Computed values

At the HSE06 (partly with r2SCAN force constants) + T-matrix and Boltzmann transport level, Al_In in zinc indium gallium oxide ZnInGaO4 (space group R3m) (ordered model, neutral, 1e20 defects/cm³, 300 K, relaxation-time approximation) (remark: the same calculation in r2SCAN missed its lab check; the real, disordered material conducts heat much less well) shows a phonon mean free path (below which 50% of the heat is carried) of 160 nm. At the r2SCAN+rVV10 level, the reaction O-H* + SnBr4 → O-SnBr3* + HBr (first ligand exchange) on monoclinic HfO2(-111) hydroxylated to 2.3 terminal OH/nm² and 2.3 bridging OH/nm² (1.31 nm² cell) shows a highest occupied level of the slab (before the step, relative to vacuum) of -7.02 eV, a lowest unoccupied level of the slab (before the step, relative to vacuum) of -2.18 eV, a highest occupied level of the slab (after the step, with any gaseous product gone, relative to vacuum) of -7.34 eV and a lowest unoccupied level of the slab (after the step, with any gaseous product gone, relative to vacuum) of -3.88 eV. At the r2SCAN+rVV10 level, a ferroelectric Pca2_1 Hf0.5Zr0.5O2(001) film sandwiched between Ti-terminated TiN(111) electrodes under short-circuit conditions (8 cation planes thick, ordered alloy, rock-salt TiN strained to fit the film, single domain, polarization counted from cubic fluorite, with Ga in place of all the outermost cations and 1/2 O removed for each outermost cation at its top interface, polarized away from the top interface, at the interface that the polarization points away from) (remark: not checked against measurements; an interface reacted; the film became distorted at an interface; the film reconstructed here) shows a distance from the film's outermost cations to the electrode's first plane of 2.35 Å, a buckling of the electrode's first plane of 0.15 Å, a Bader charge of the nearer half of the electrode of 8.74 e/nm², a mean Bader charge of the film's outermost O of -1.33 e and a greatest height of the film's O beyond its outermost cations of 1.22 Å. According to DFT-r2SCAN, an unsaturated bond on a Ge atom bonded to three other Ge atoms, close to the interface of GeO2 on Ge(001) (1.5 Å into the Ge from interface 2, total charge -1, reaction: Ge-H → H in one of that atom's back bonds) (remark: one path at one site in one model; only H's modes are counted; not checked against measurements) has a zero-point correction to the forward barrier (with hydrogen) of -0.048 eV, a zero-point correction to the forward barrier (with deuterium) of -0.034 eV, a zero-point correction to the reverse barrier (with hydrogen) of -0.005 eV, a zero-point correction to the reverse barrier (with deuterium) of -0.004 eV, a zero-point correction to the reaction energy (with hydrogen) of -0.043 eV and a zero-point correction to the reaction energy (with deuterium) of -0.031 eV. At the harmonic transition-state theory on RPBE//rev-vdW-DF2 level, the Rh(hfac)(CO)2* → Rh(hfac)(CO)* + CO* step on a rhodium(111) surface precovered with 15.9 zinc atoms per nm² (1.57 nm² cell, hfac: hexafluoroacetylacetonate) (remark: the barrier may be too high, as the path starts above the reactants' lowest state; may be too fast, as any rise to the separated fragments isn't counted; the reactant is unbound in this method, so this means little) shows a log10 of the forward rate constant in s⁻¹ (200 °C) of 11.5, a log10 of the forward rate constant in s⁻¹ (300 °C) of 12.0 and a log10 of the forward rate constant in s⁻¹ (400 °C) of 12.4. According to LAK on r2SCAN geometries, an O atom (bonded to 3 Ga at 1.86 to 2.09 Å) in Ga2O3 with an amorphous structure (defect-free, quenched sample 5) (remark: such values missed their lab check; a learned potential made the glass; the sign means little, as η is near 1) has a quadrupole coupling C_Q of ¹⁷O of -4.18 MHz. According to DFT-r2SCAN, a Ga dangling bond (backed by two As and one O) with added OH near the interface of Al2O3 on Ga-terminated GaAs(001) (0.5 Å into the GaAs from interface 2, the lower cation-terminated (001) face of GaAs against Al2O3) (remark: one site in one model; shallow levels aren't counted; a lower structure may be missing) has a stable charge across the gap of GaAs of 0.00 e. According to rev-vdW-DF2, an ordered monolayer of the carboxylic acid C7H5F9O2 (R-COOH → RCOO* + ½ H2, R = 1H,1H,2H,2H-perfluorohexyl) on (110) face of bare tungsten (2.36 molecules per nm², 1 per cell) (remark: not checked against measurements) has a work function of the uncoated surface of 5.07 eV. According to RPBE on r2SCAN geometries, Pt migration by the vacancy mechanism in Ti2AlC (space group P63/mmc) (on Al's site, paired with a vacancy of Al) (remark: not checked against measurements) has a solute-vacancy binding energy (positive if they attract) of 0.22 eV. According to DD-PBE0 on HSE06 geometries, the Ca_Al–Cu_i complex in α-Al2O3 (space group R-3c) (charge -1, spin 1/2, about C3 symmetry, nucleus: O with 4 Al at 1.80 to 2.00 Å, 4.42 Å from the atom with the most spin, mean of 3 alike) (remark: this charge is never the stable one; the sign means little, as η is near 1) has a quadrupole coupling eQVzz/h of ¹⁷O of -2.20 MHz. At the harmonic transition-state theory on optB88-vdW//rev-vdW-DF2 level, Ir(acac)(CO)2(ads) → Ir(CH3C(O)CC(CH3)O)(CO)2(ads) + H(ads) on Ir(211) at a preadsorbed Al coverage of 4.4 nm⁻² (1.82 nm² cell, acac: acetylacetonate) (remark: the same calculation in rev-vdW-DF2 missed its lab check on clean surfaces' barriers; an adsorbed state may be short-lived; only an estimate, as no saddle converged; may be too fast, as any rise to the separated fragments isn't counted) shows a log10 of the forward rate constant in s⁻¹ (200 °C) of 8.4, a log10 of the forward rate constant in s⁻¹ (300 °C) of 8.7 and a log10 of the forward rate constant in s⁻¹ (400 °C) of 8.9. According to r2SCAN on r2SCAN+rVV10 geometries, a Cl atom (bonded to Ti of the surface; one of 2 alike) of intact adsorbed GaCl3 on pristine TiN (100) facet (coverage 0.86 per nm²) (remark: partly dissociated, with a bond stretched by over 18%; at best metastable, as a reacted form is lower) has a Bader charge of Cl (ground state) of -0.69 e, a Bader charge of Cl (with the core hole, counting its charge) of -0.04 e and an adsorbate's gain of Bader electrons with the core hole (which overstates the charge transfer) of 0.45. At the r2SCAN ΔSCF on r2SCAN+rVV10 geometries level, a C atom (in C2H6In; bonded to 3 H and In; C-In 2.17 Å) of the adsorbed product of the step O-H* + InMe3 → O-InMe2* + CH4 on bixbyite (Ia-3) In2O3 with a hydroxylated (111) face carrying bridging OH at an areal density of 3.4 nm⁻² (coverage 0.56 per nm²) (remark: not checked against measurements; the product may have lower forms) shows a core-level C 1s binding-energy shift (relative to C bonded to 3 H and In in gaseous InMe3) of -1.01 eV, an initial-state part of the C 1s shift (relative to C bonded to 3 H and In in gaseous InMe3) of -0.01 eV and a final-state (screening) part of the C 1s shift (relative to C bonded to 3 H and In in gaseous InMe3) of -1.00 eV. According to r2SCAN+rVV10, GeH4/Pd(111), clean surface (coverage 0.95 per nm², reacted: split into GeH (on Pd) and 3 × H (on Pd), 3 Ge-H bonds opened) has a net Bader charge on the adsorbate's original atoms of 0.26 e and a work function change on adsorption of -0.34 eV. At the LAK on r2SCAN geometries level, an H atom (of a hydroxyl; nearest O at 0.990 and 1.67 Å; its O has Ga at 1.87 Å (which has 4 O), In at 2.18 Å (5 O)) at interstitial H (charge +1; as a hydroxyl; nearest metals In at 2.5 Å, Ga at 2.5 Å, Zn at 2.9 Å, In at 2.9 Å and In at 3.1 Å) in amorphous phase of In-Ga-Zn-O with 5:1:3 cation stoichiometry (remark: such values missed their lab check, which had only other elements; a learned potential made the glass; includes a lasting rearrangement of the glass) shows a quadrupole coupling C_Q of ²H of 0.218 MHz and a field-gradient asymmetry η of 0.04. At the DFT-PBEsol level, the band of the antisymmetric deformation of CH3 bonded to three Mo (2 modes per cell) at the reacting site before the step Me* + H* → CH4 (earlier: CH4 dissociates at a bond to H) on clean (110) surface of molybdenum (1.1 nm² cell) (remark: such values missed their lab check in r2SCAN+rVV10) shows a harmonic wavenumber (intensity-weighted mean) of 1234 cm-1. According to RPBE on r2SCAN+rVV10 geometries, a wurtzite-phase Al0.67Sc0.33N (0001) layer between two grounded Ru (0001) contacts (8 cation planes thick, ordered alloy with zigzag chains of the rarer cation, hcp Ru strained to fit the film, abrupt single-domain model, with 1 N added for each outermost cation at its top interface, polarized toward the top interface) (remark: not checked against measurements) has a shift of the top interface's electron barrier from the stoichiometric interface's of 0.19 eV. At the finite-field PBEsol level, those unreacted Si-H bonds that were held in place (7 per cell) around the step SiHCl3(g) → SiHCl2* + Cl* (at two bonded surface atoms (bare Ge and bare Ge)) on otherwise H-covered Si(110) (1.3 nm² cell) (remark: not checked against measurements; each bond is taken as a local mode) shows a summed infrared intensity of their stretches (before the step, field normal to the surface) of 53 km/mol. At the DFT-r2SCAN level, one C atom captured by the Si monovacancy in molybdenum silicide Mo3Si (space group Pm-3n) (C next to 6 Mo) (remark: rough, from a coarse k-mesh) shows a relaxation volume of -3.5 Å³. At the DFT-HSE06 level, Zr on Al's site next to interstitial N in wurtzite AlN (space group P63mc) (in its lowest form at each charge) (remark: not checked against measurements) shows a relaxation volume (charge 0) of 17.3 Å³, a slope of the formation energy with tensile biaxial strain in the (001) plane (charge 0) of -519 meV/%, a slope of the formation energy with tensile strain under uniaxial stress along [100] (charge 0, minimum over orientations) of -189 meV/% and a slope of the formation energy with tensile strain under uniaxial stress along [100] (charge 0, maximum over orientations) of -182 meV/%. According to HSE06 on r2SCAN geometries, a Ga atom (bonded to 4 O; 3.13 Å from the defect) at an O vacancy (charge 0; the missing O was bonded to 1 In, 1 Ga and 2 Zn; nearest metals Ga at 1.6 Å, In at 1.6 Å, Zn at 2.7 Å, Zn at 2.9 Å and Ga at 3.1 Å) in amorphous In-Ga-Zn oxide (In:Ga:Zn = 1:1:2) (remark: such values missed their lab check; a learned potential made the glass) has a quadrupole coupling C_Q of ⁷¹Ga of 22.9 MHz. At the r2SCAN on r2SCAN+rVV10 geometries level, substitutional cerium at the Zr site in the 180° polarization domain wall lying on (010) in Pca2_1 ZrO2 (with the tetragonal pattern reversed and the polar layers in register, which is locally Pbca, charge 0, defect at (0, 0, 0) of the non-polar parent's cell, one defect per 54 Å² of wall, wall moving with oxygen crossing the cation plane) (remark: not checked against measurements) shows a barrier for the wall to step through the defect (easier direction) of 0.762 eV, a barrier for the wall to step through the defect (harder direction) of 0.802 eV, a highest overall climb for the wall to pass the defect (easier direction) of 0.785 eV, a highest overall climb for the wall to pass the defect (harder direction) of 0.802 eV and a barrier for the same area of wall without the defect of 0.688 eV. At the r2SCAN on HSE06 geometries level, the Al_Si–B_C complex in 4H-CSi (4H polytype, charge -1, spin 1/2, on the hexagonal site of Si and the quasi-cubic site of C, about Cs symmetry, nucleus: C with 4 Si at 1.87 to 1.91 Å, 2.98 Å from the atom with the most spin, mean of 2 alike) (remark: in a test radical the isotropic part was over 25% off the all-electron value) shows an isotropic ¹³C hyperfine coupling a of 20.6 MHz and an axial ¹³C hyperfine coupling b (A∥ = a + 2b) of 5.84 MHz. According to RPBE on r2SCAN+rVV10 geometries, Pt on free-standing pristine 1L 1H-WSe2 under +4% biaxial strain (tensile) (remark: not checked against measurements; the top is a crossing of two electronic states; a trap on the path costs more to leave; assumes that the spin changes freely) has a barrier to pass through the sheet from where it lands of 1.42 eV. At the PBE0-D3(BJ)//ωB97X-D3(BJ) level, the Si(OCH3)3(OH)···H2O precursor complex on the gas-phase protolysis pathway to Si(OCH3)2(OH)2 + CH3OH (singlet) (remark: not checked against measurements) shows an enthalpy at 298 K relative to the separated reactants of -32.0 kJ/mol. According to r2SCAN+rVV10 on rescaled r2SCAN geometries, one I atom captured by the Ti monovacancy in TiAl3 intermetallic (space group I4/mmm) (I next to 3 Ti and 9 Al, one Al atom moved from its own site to a site of Ti, including the vacancy's formation, I taken from I2 gas, removed Ti referred to the pure element) (remark: not checked against measurements) has a solution energy (without zero-point energy) of 4.46 eV and a solution energy (with zero-point energy from r2SCAN) of 4.48 eV. At the DFT-HSE06 level, As on N's site next to Fe on Ga's site in wurtzite GaN (space group P63mc) (charge -1, spin 2, about C1 symmetry, nucleus: Fe with 3 N at 1.98 to 2.08 Å and 1 As at 2.31 Å, part of the defect and with the most spin) (remark: transition-metal guests' couplings missed their lab check; the orbital term is left out, and may be large) shows a principal ⁵⁷Fe hyperfine value (smallest in size) of -0.47 MHz, a principal ⁵⁷Fe hyperfine value (middle in size) of -16.3 MHz, a principal ⁵⁷Fe hyperfine value (largest in size) of -18.1 MHz and a core-polarization part of the isotropic ⁵⁷Fe hyperfine coupling of -28.4 MHz. At the PBEsol ΔSCF on r2SCAN+rVV10 geometries level, a C atom (bonded to O and 2 C; one of 2 alike) of intact adsorbed acetylacetone (enol) on hydroxylated anatase TiO2(001) at a terminal OH coverage of 4.7 nm⁻² (coverage 0.78 per nm²) (remark: the real surface's full reconstruction is left out; less sure, as electrons probably drifted into a level that the hole pulls down) shows a core-level C 1s binding energy (from the vacuum level of the adsorbate-free surface, calibrated to one measured line) of 292.90 eV. According to HSE06 on r2SCAN geometries, an O atom (bonded to 2 Ga and 1 Zn; 3.43 Å from the defect) at an O vacancy holding one H (charge +1; as H on metal; the missing O was bonded to 3 Ga; nearest metals Ga at 1.6 Å, Ga at 1.9 Å, Ga at 2.3 Å, Ga at 3.2 Å and Ga at 3.6 Å) in amorphous gallium-zinc oxide (5:1 Ga:Zn) (remark: such values missed their lab check; a learned potential made the glass; includes a lasting rearrangement of the glass) has a quadrupole coupling C_Q of ¹⁷O of 4.97 MHz. At the LAK with a full core hole on r2SCAN geometries level, an O atom (of a hydroxyl; neighbours Ga at 1.90 Å (which has 4 O), Ga at 1.93 Å (4 O); H at 1.000 Å; 1.0 Å from the defect) at interstitial H (charge +1; as a hydroxyl; nearest metals Ga at 2.4 Å, Zn at 2.5 Å, Ga at 2.5 Å, Ga at 2.6 Å and Zn at 3.3 Å) in amorphous gallium-zinc oxide (2:1 Ga:Zn) (1 eV broadening, energy scale calibrated to ZnO's measured peak) (remark: not checked against measurements; a learned potential made the glass) shows a peak cross-section of the O K-edge absorption (1st of 2 peaks) of 1.16 Mb and a peak cross-section of the O K-edge absorption (2nd of 2 peaks) of 1.45 Mb. According to r2SCAN+rVV10 on rev-vdW-DF2 geometries, an ordered monolayer of the carboxylic acid C12H24O2 (R-COOH → RCOO* + ½ H2, R = undecyl) on bare Ta(110) (3.72 molecules per nm², 2 per cell) (remark: not checked against measurements; a carboxylate has bent over, and binds through its carbon too) has a reaction energy per molecule (from the uncoated surface and the gas, negative if favourable) of -4.74 eV. At the HSE06 ΔSCF on r2SCAN+rVV10 geometries level, a C atom (bonded to H and 2 C; one of 4 alike) of intact adsorbed MgCp2 on monoclinic ZrO2(-111) hydroxylated to 4.5 bridged OH groups/nm² (coverage 0.75 per nm²) (remark: its lab check passed, but had no case like this; partly dissociated, with a bond stretched by over 18%; a bond of the surface opens) shows a core-level C 1s binding energy (from the vacuum level of the adsorbate-free surface, calibrated to one measured line) of 287.91 eV.